r²SCAN run on Ba3In4Sn7 (space group C2/m) finished: Ba 5d partial density of states at the Fermi level per eV per Ba atom = 0.29, In 5s partial density of states at the Fermi level per eV per In atom = 0.11, In 5p partial density of states at the Fermi level per eV per In atom = 0.20, Sn 5s partial density of states at the Fermi level per eV per Sn atom = 0.070, Sn 5p partial density of states at the Fermi level per eV per Sn atom = 0.32
r²SCAN run on Al4NiMnY2 (space group Amm2) finished: Y 4d partial density of states at the Fermi level per eV per Y atom = 0.44, Mn 3d partial density of states at the Fermi level per eV per Mn atom = 0.54, Ni 3d partial density of states at the Fermi level per eV per Ni atom = 0.28, Al 3p partial density of states at the Fermi level per eV per Al atom = 0.19
r²SCAN run on Pt2Ca2Si3 (space group Cmcm) finished: Ca 3d partial density of states at the Fermi level per eV per Ca atom = 0.22, Pt 5d partial density of states at the Fermi level per eV per Pt atom = 0.20, Si 3p partial density of states at the Fermi level per eV per Si atom = 0.25
r2SCAN+rVV10 run on LaAtBr (space group Cmcm) finished: La 5d partial density of states at the Fermi level per eV per La atom = 0.84, La 4f partial density of states at the Fermi level per eV per La atom = 0.092, At 6p partial density of states at the Fermi level per eV per At atom = 0.017, Br 4p partial density of states at the Fermi level per eV per Br atom = 0.029
r²SCAN run on Zn2Rh4Sr3 (space group C2/m) finished: Sr 4d partial density of states at the Fermi level per eV per Sr atom = 0.18, Rh 4d partial density of states at the Fermi level per eV per Rh atom = 1.02, Zn 3d partial density of states at the Fermi level per eV per Zn atom = 0.017
r²SCAN run on GaIn2Sr6 (space group Fmmm) finished: Sr 4d partial density of states at the Fermi level per eV per Sr atom = 0.58, In 5s partial density of states at the Fermi level per eV per In atom = 0.048, In 5p partial density of states at the Fermi level per eV per In atom = 0.62, Ga 4s partial density of states at the Fermi level per eV per Ga atom = 0.033, Ga 4p partial density of states at the Fermi level per eV per Ga atom = 0.76
r²SCAN run on FeB-type PtNd finished: Nd 5d partial density of states at the Fermi level per eV per Nd atom = 0.69, Pt 5d partial density of states at the Fermi level per eV per Pt atom = 0.11
r2SCAN+rVV10 run on AuPdCs2Br6 (space group I4/mmm) finished: Pd 4d partial density of states at the Fermi level per eV per Pd atom = 0.56, Au 5d partial density of states at the Fermi level per eV per Au atom = 0.13, Br 4p partial density of states at the Fermi level per eV per Br atom = 0.13